Calculated properties

Q: What does r²SCAN give for Bi2O2Te [I4/mmm]?
A: The d_NN(Bi–O) is 2.34 Å and the d_NN(Bi–Te) is 3.44 Å.

Task: estimate the r2SCAN+U result for the (110) facet of CoNb2O6 [Pbcn] (O-terminated, with O and CoNb beneath, from the bulk band edges).
Answer: ionization potential 6.60 eV

Task: estimate the r2SCAN+U+rVV10 result for MnCrCl6 [C2].
Answer: single-layer strain on separation from the parent crystal 0.0 %, interlayer d-spacing of the bulk 5.79 Å and min. interlayer contact length 3.59 Å

Task: estimate the r²SCAN result for the (100) surface of Y3Ni2Ge3 [Cmcm] (ending in Y3Ni2Ge3 over Y3Ni2Ge3).
Answer: WF 3.85 eV

Task: estimate the r2SCAN+rVV10 with HSE06 band edges result for P vacancy in Na4HgP2 [R-3m].
Answer: luminescence band width at 300 K for capture of a hole by the defect with charge 0 0.29 eV

Task: estimate the r²SCAN result for the dilute limit of Ba doping in tetragonal WSi2 [I4/mmm] (remark: it replaces Si).
Answer: solution energy E_sol at solute saturation 8.30 eV and volume change ΔV 20.8 Å³ per solute atom

Q: What does r2SCAN with HSE06 band edges give for the O_{i} defect in Ag2Zr(SeO3)2F2 [Cmce] (remark: further charges may be stable)?
A: The trap level E_t − E_v (2-/0) is 2.28 eV and the trap depth E_c − E_t (2-/0) is 1.47 eV.

Task: estimate the r2SCAN with HSE06 band edges result for the F_{S} defect in kesterite Cu2ZnSnS4 (in the growth that favours it most) (remark: further charges may be stable).
Answer: formation energy ΔE_f with the Fermi level at the center of the bandgap 1.25 eV

Task: estimate the r2SCAN+rVV10 result for the (111) facet of BaSeF [C2/m] (Se-terminated, with F beneath).
Answer: out-of-plane displacement of outer selenium atoms (positive away from the slab centre) 0.07 Å

Q: What does r²SCAN give for a disordered solid solution of SrAl2In2 [I4/mmm]?
A: The V/N is 25.4 A^3/atom.

Q: What does HSE give for the Te_{Al} defect in CuAlTe2 [I-42d]?
A: The trap level E_t − E_v (0/1+) is 0.46 eV, the trap depth E_c − E_t (0/1+) is 1.80 eV, the trap level E_t − E_v (1-/0) is 0.87 eV, the trap depth E_c − E_t (1-/0) is 1.39 eV, the trap level E_t − E_v (2-/1-) is 1.48 eV and the trap depth E_c − E_t (2-/1-) is 0.78 eV.

Task: estimate the HSE result for the F_{O} defect in Sr2CuO2Br [R-3m].
Answer: trap level E_t − E_v (0/1+) 3.15 eV, trap depth E_c − E_t (0/1+) 1.04 eV, trap level E_t − E_v (1-/0) 3.16 eV and trap depth E_c − E_t (1-/0) 1.03 eV

Task: estimate the HSE result for the (Vac_{Sc}–F_{O}) defect complex in cubic Sc2O3 (remark: the host may rearrange around F_O–v_Sc(+2); shallow levels aren't counted).
Answer: highest stable charge state 2 e

Q: What does r2SCAN with HSE06 band edges give for the F_{i} defect in cubic KY3F10?
A: The trap level E_t − E_v (0/1+) is 1.10 eV, the trap depth E_c − E_t (0/1+) is 8.06 eV, the trap level E_t − E_v (1-/0) is 1.73 eV and the trap depth E_c − E_t (1-/0) is 7.43 eV.

Q: What does r2SCAN with HSE06 band edges give for the H_{i} defect in SrVO2(SeO3)F [Pbca] (remark: further charges may be stable)?
A: The ZPL for capture of a valence-band hole (initial charge state 0) is 2.44 eV, the reorganisation energy λ for hole capture by a centre of charge 0 is 0.80 eV, the average phonon energy for hole capture in charge state 0 is 91 meV, the lower limit on the Huang–Rhys factor for hole capture by a center of charge 0 is 8.8, the classical activation barrier to radiationless hole capture at a centre of charge 0 is 0.83 eV and the PL peak position for radiative hole capture by the 0 charge state is 1.64 eV.

Q: What does r²SCAN give for the (0001) facet of Y8CoIn3 [P63mc] (terminated by 3 Y, with 3 In beneath)?
A: The WF is 3.34 eV.